{"compound": "BN", "space_group": "F4̄3m, cubic", "system": "ruthenium-on-boron substitution, +1 charge state, 1 × 10²⁰ defects per cm³, excluding phonon scattering by free carriers", "method": "r2SCAN + T-matrix and Boltzmann transport", "remark": "this method missed its lab check on dopants that give free carriers; the defect's scattering is probably a little low", "mean phonon-defect scattering rate (3 THz) [ns⁻¹]": 3.2, "mean phonon-defect scattering rate (4 THz) [ns⁻¹]": 33, "mean phonon-defect scattering rate (6 THz) [ns⁻¹]": 250, "mean phonon-defect scattering rate (8 THz) [ns⁻¹]": 55, "mean phonon-defect scattering rate (12 THz) [ns⁻¹]": 54, "mean phonon-defect scattering rate (16 THz) [ns⁻¹]": 94}
{"compound": "vanadium aluminum germanide V₂Al₅Ge₅", "space_group": "Cmcm, orthorhombic", "system": "r2SCAN cell and atomic positions, with b > c > a", "method": "HSE06", "mean Fermi velocity [×10⁵ m/s]": 4.85}
{"compound": "zirconium silicide ZrSi₂", "space_group": "Cmcm, orthorhombic", "system": "phosphorus-on-silicon substitution, Si site, Wyckoff 4c, nearest neighbor Si, d_NN = 2.60 Å", "method": "RPBE + defect scattering theory", "remark": "not checked against measurements", "residual resistivity in the dilute limit (averaged over directions) [μΩ cm per at.%]": 6.49}
{"compound": "aqueous cleavage of the B-O bond of [BF3-OH]⁻ by HF with H3O⁺", "system": "3 extra explicit H2O, [preassociated etchant] = 1 M, direct route, no adduct", "method": "LC-ωPBE-D3(BJ)/SMD//B3LYP-D4", "remark": "this method missed its lab check", "Gibbs energy barrier at 25 °C (largest rise from the reactants or any minimum reached first) [kJ/mol]": 94.0, "log10 of the Eyring rate per bond in s⁻¹ (25 °C, 1 mol/L of preassociated etchant)": -3.7}
{"compound": "uncovered (111) face of copper", "system": "C atom (in C2H6ClSi; bonded to 3 H and Si; one of 2 alike) of reacted SiMe2Cl2 (split into C2H6ClSi (on Cu) and Cl (on Cu)), surface coverage 1.14 nm⁻²", "method": "r2SCAN on r2SCAN+rVV10 geometries", "remark": "other products may be lower", "Bader charge of C (ground state) [e]": -0.78, "Bader charge of C (with the core hole, counting its charge) [e]": -1.41, "adsorbate's gain of Bader electrons with the core hole (which overstates the charge transfer)": 0.56}
{"compound": "the gas-phase dissociative ionization e⁻ + SiF3(NEtMe) → SiF2(NEtMe)⁺ + F + 2 e⁻", "method": "PBE0-D3(BJ)//ωB97X-D3(BJ)", "remark": "not checked against measurements", "thermochemical threshold energy at 0 K [eV]": 13.82}
{"compound": "electron-impact ion-pair formation of Sb⁺ and Br⁻ from gas-phase SbBr", "method": "PBE0-D3(BJ)//ωB97X-D3(BJ)", "remark": "not checked against measurements; an atom's spin-orbit lowering may be too small", "thermochemical threshold energy at 0 K [eV]": 8.19}
{"compound": "NiCp2 adsorbed on bare Si(100), with buckled dimers (p(2×2))", "system": "coverage 0.85 per nm², intact", "method": "r2SCAN+rVV10", "remark": "partly dissociated, with a bond stretched by over 18%", "deformation energy of the surface [eV]": 0.96, "deformation energy of the adsorbate [eV]": 1.82, "interaction energy of the deformed adsorbate and surface [eV]": -5.53, "nonlocal dispersion term of the adsorption energy [eV]": -0.59}
{"compound": "SiO₂ on (111)-oriented Si", "system": "Si atom (bonded to 3 O at 1.61 to 1.65 Å and 1 Si at 2.45 Å; 1.2 Å from the defect's centre; 5.4 Å into the amorphous SiO2 from the interface) at an O vacancy (charge 0; 5.6 Å into the amorphous SiO2 from the interface) in a stack", "method": "r2SCAN ΔSCF on HSE06 geometries", "remark": "atoms' shifts narrowly missed their lab check; one small model of the interface; the frozen core made Si's shifts 12% too large in test molecules; includes this model's interface dipole", "core-level Si 2p binding-energy shift (relative to the mean line inside the Si without the defect) [eV]": 3.44}
{"compound": "F dopant at the O site of amorphous Ga-Zn-O with cation ratio Ga:Zn = 1:2", "system": "in place of an O atom that was bonded to four Zn atoms at 1.95, 1.97, 2.00 and 2.02 Å", "method": "HSE06", "remark": "a learned potential made the glass; not checked against measurements; one site in one model", "reaction energy of filling the O vacancy (negative if favourable) (from ½F2, charge 0 when empty and +1 when filled, Fermi level at the conduction band minimum) [eV]": -4.42, "reaction energy of filling the O vacancy (negative if favourable) (from ½F2, charge +2 when empty and +1 when filled, Fermi level at the conduction band minimum) [eV]": -4.89}
{"compound": "wurtzite GaN with 12.5% Ca and 12.5% Ti on the cation sublattice", "system": "zero pressure, single Ga₃₆Ca₆Ti₆N₄₈ SQS realization, uniform (no nucleation or domain walls) switching through the layered hexagonal structure", "method": "HSE06 on r2SCAN+rVV10 geometries", "computed band gap (at the transition state) [eV]": 2.52}
{"compound": "MgO in the B1 (NaCl) phase", "system": "(001) film coherently strained to NbN, space group I4/mmm, pseudocubic axes with a ≤ b", "method": "PBEsol", "remark": "the same calculation in r2SCAN+rVV10 missed its lab check; r2SCAN+rVV10 missed a lab check of how strain shifts anatase's soft mode", "soft-mode frequency along a [cm-1]": 264, "soft-mode frequency along b [cm-1]": 264, "soft-mode frequency along c [cm-1]": 476, "soft-mode share of the ionic permittivity along a": 1, "soft-mode share of the ionic permittivity along b": 1, "soft-mode share of the ionic permittivity along c": 1}
{"compound": "amorphous SiO2 with 4.1 OH per nm²", "system": "reaction O-H* + Hf(OtBu)4 → O-Hf(OtBu)3* + tBuOH (Hf(OtBu)4 = tetrakis(tert-butoxo)hafnium) at a full inhibitor layer of acetic acid (bound by AcOH + OH* → C2H3O2* + H2O; 3.4 per nm²), 1.45 nm² cell", "method": "HSE06-D3(BJ)//r2SCAN+rVV10", "remark": "not checked against measurements; one patch of a glass that a learned potential made; the slab has a lower form", "reaction energy (from the separated reactants to the adsorbed products) [eV]": -0.21}
{"compound": "the gas-phase dissociative electron attachment e⁻ + TaH5 → TaH4⁻ + H", "method": "CCSD(T)//ωB97X-D3(BJ)", "remark": "not checked against measurements", "thermochemical threshold energy at 0 K [eV]": 1.40}
{"compound": "amorphous phase of InGaZnO₄ (3 K/ps quench)", "system": "O atom (neighbours Zn at 1.90 Å (which has 5 O), Zn at 2.00 Å (4 O), In at 2.13 Å (5 O); 2.42 Å from the defect) at an O vacancy holding one H (charge -1; as H on metal; the missing O was bonded to 2 Ga and 1 Zn; nearest metals Zn at 1.4 Å, Ga at 1.4 Å, Ga at 2.0 Å, Zn at 3.4 Å and Zn at 3.7 Å)", "method": "r2SCAN ΔSCF", "remark": "not checked against measurements; a learned potential made the glass; it may ionize in a larger cell; metals trap two of the electrons, and in HSE06 such forms are almost never as stable as charge +1; without the cell's charged background, about 0.2 eV higher per unit of positive charge", "core-level O 1s binding-energy shift (relative to its element's mean in the defect-free film) [eV]": -1.16}
{"compound": "gaseous GaCl2(PH3)⁺", "system": "singlet, cation of: dichloro(phosphine)gallium", "method": "ωB97X-D3(BJ)", "zero-point energy [eV]": 0.830, "highest harmonic wavenumber [cm-1]": 2567}
{"compound": "amorphous In-Zn mixed oxide with a molar In-to-Zn ratio of 1:2", "system": "O atom (bonded to 3 In and 1 Zn; 2.57 Å from the defect) at interstitial H (charge +1; as a hydroxyl; nearest metals Zn at 2.5 Å, Zn at 2.5 Å, In at 2.7 Å, In at 2.9 Å and Zn at 3.1 Å)", "method": "r2SCAN", "remark": "such values missed their lab check; a learned potential made the glass; includes a lasting rearrangement of the glass", "quadrupole coupling C_Q of ¹⁷O [MHz]": 0.87, "field-gradient asymmetry η": 0.36}
{"compound": "H atom transfer from adsorbed Nb(CH₃) to the Si-terminated NbSi₂(101̄2) surface, leaving Nb(CH₂)*", "method": "RPBE//rev-vdW-DF2", "remark": "the barrier may be too low, as DFT didn't follow the whole path", "activation barrier from the adsorbed reactant [eV]": 1.37}
{"compound": "gas-phase dissociation O2 → O + O", "system": "parent molecule: oxygen", "method": "B2GP-PLYP-D3(BJ)//ωB97X-D3(BJ)", "remark": "not checked against measurements", "bond dissociation energy at 0 K [eV]": 5.04}
{"compound": "free-standing (001) slab of polar orthorhombic (Pca21) Hf₀.₅Zr₀.₅O₂ with 6 cation layers", "system": "polar axis c, Hf and Zr in alternate planes, with 2 × (O added as a peroxide) on each face per 26 Å² cell, faces named by its polarization as cut", "method": "r2SCAN+rVV10", "remark": "not checked against measurements", "energy of the crystal that it was cut from relative to the bulk monoclinic (P21/c) phase [meV per cation]": 39.3}
{"compound": "reaction of H₃O⁺(aq) with the SiCN model cluster Si(NH₂)₃-N(CH₃)₂ that hydrolyzes the Si–N bond", "system": "extra explicit waters: 3, etchant: 1 M, mechanism: associative", "method": "ωB97M-V/C-PCM//B3LYP-D4", "remark": "this method missed its lab check", "Gibbs energy of the product complex relative to the separated reactants (25 °C) [kJ/mol]": -137.2}
{"compound": "aqueous conversion of [MoO3(C6H4O2)]²⁻ (square pyramidal, singlet, ligand bound by 2 phenolic O) to [MoO3(C6H4O2)(H2O)]²⁻ (octahedral, singlet, ligand bound by 2 phenolic O)", "system": "balanced by liquid water; ligand, in any protonation state: catecholate", "method": "ωB97M-V/SMD//B3LYP-D4 with 12 explicit outer waters and a learned potential's vibrations", "remark": "not checked against measurements; unsure by about 10 kJ/mol", "standard Gibbs energy change at 25 °C [kJ/mol]": 5.0}
{"compound": "asymmetric 48.6° grain boundary (2 -5 0)/(-14 -1 8) (Σ87) in fcc Rh", "method": "PBEsol + Landauer transport", "remark": "the same calculation in r2SCAN missed its lab check", "specific resistance [fΩ m²]": 0.445, "mean electron reflection probability (incident from the (2 -5 0) grain) [%]": 51.1, "mean electron reflection probability (incident from the (-14 -1 8) grain) [%]": 50.9, "Landauer conductance per area [×10¹⁵ S/m²]": 1.146}
{"compound": "*CH₃CNC + *O → *CH₂CNC + *OH on Ru(101̄5)", "method": "rev-vdW-DF2", "C-H distance in the transition state (breaking bond) [Å]": 1.50, "H-O distance in the transition state (forming bond) [Å]": 1.19, "magnitude of the transition state's imaginary frequency (rigid slab) [cm-1]": 1458, "net Bader charge on the adsorbate in the transition state [e]": -1.41, "zero-point correction to the forward barrier [eV]": -0.16}
{"compound": "gas-phase ion-pair formation e⁻ + EtNH2 → CH3CHNH2⁺ + H⁻ + e⁻", "system": "parent molecule: ethylamine", "method": "r2SCAN-D4//ωB97X-D3(BJ)", "remark": "not checked against measurements", "thermochemical threshold energy at 0 K [eV]": 8.75}
{"compound": "amorphous In-Zn mixed oxide with a molar In-to-Zn ratio of 2:1", "system": "O atom (bonded to 4 In; 2.40 Å from the defect) at an O vacancy holding two H (charge 0; as two H on metals; the missing O was bonded to 4 In; nearest metals In at 2.1 Å, In at 2.2 Å, In at 2.7 Å, In at 3.0 Å and In at 3.5 Å)", "method": "r2SCAN", "remark": "such values missed their lab check; a learned potential made the glass; the structure isn't a minimum in HSE06", "quadrupole coupling C_Q of ¹⁷O [MHz]": -1.94, "field-gradient asymmetry η": 0.86}
{"compound": "bare Mo(110)", "system": "reaction TaCl5 → TaCl4* + Cl* at a full inhibitor layer of aniline (bound by aniline → C6H6N* + ½ H2; 2.6 per nm²), 1.54 nm² cell, gas at 10 Pa", "method": "transition-state theory on r2SCAN+rVV10", "remark": "not checked against measurements; an unconfirmed saddle; the inhibitors move aside, over an unknown barrier; the product can fall back, so it assumes a further step that takes 1 s; with estimated vibrations", "log10 of the net rate per site in s⁻¹, ignoring competing reactions (250 °C)": -12.2, "log10 of the net rate per site in s⁻¹, ignoring competing reactions (400 °C)": -12.6, "log10 of the net rate per site in s⁻¹, ignoring competing reactions (550 °C)": -12.8}
{"compound": "an O vacancy near the interface of amorphous HfO2 on amorphous In2O3", "system": "1.6 Å into the amorphous In2O3 from interface 2, total charge +1, reaction: H in the O vacancy → the vacancy + H on a nearby anion", "method": "HISS", "remark": "one path at one site in one model; an end point may not be fully relaxed; not checked against measurements", "forward barrier [eV]": 0.99}
{"compound": "gaseous TeMe(vinyl)", "system": "name: methyl(vinyl)tellurium", "method": "PBE0-D3(BJ)//ωB97X-D3(BJ)", "remark": "not checked against measurements", "vertical ionization energy [eV]": 7.68, "adiabatic ionization energy [eV]": 7.61}
{"compound": "B4 ZnO", "system": "sodium-on-zinc substitution adjacent to a gallium-on-zinc substitution, net charge 0 e", "method": "r2SCAN", "remark": "such values missed their lab check", "initial-state O 1s binding-energy shift from the perfect crystal (one atom 1.2 Å from the defect's centre) [eV]": -0.08, "initial-state O 1s binding-energy shift from the perfect crystal (mean over 2 atoms 2.5 Å from the defect's centre) [eV]": 0.61, "initial-state O 1s binding-energy shift from the perfect crystal (one atom 2.7 Å from the defect's centre, the lower in value of 2 sorts there) [eV]": -0.85, "initial-state O 1s binding-energy shift from the perfect crystal (one atom 2.7 Å from the defect's centre, the higher in value of 2 sorts there) [eV]": -0.79, "initial-state O 1s binding-energy shift from the perfect crystal (one atom 3.4 Å from the defect's centre) [eV]": 0.59, "initial-state O 1s binding-energy shift from the perfect crystal (one atom 3.6 Å from the defect's centre, the lower in value of 2 sorts there) [eV]": -0.91}
{"compound": "bond-breaking step that turns adsorbed CHNH into adsorbed HCN plus hydrogen adatom on Al/Co-terminated CoAl(110)", "method": "optB88-vdW//rev-vdW-DF2", "remark": "not checked against measurements", "reaction energy (each species adsorbed separately) [eV]": -0.40}
{"compound": "OH-terminated MgO(111) (initial bridging hydroxyl density 13.1 nm⁻²) with 9.8 OH/nm² exchanged for Cl", "system": "removal of one surface atom as MgCl2(g), 0.92 nm^2 surface supercell", "method": "r2SCAN+rVV10", "remark": "not checked against measurements; a rebuilt layer, which a real surface needn't reach; an upper bound; this coverage is unstable against its neighbours, or a lower structure was missed", "removal energy (at the easiest site found, with any ligands taken from the surface) [eV]": 2.34}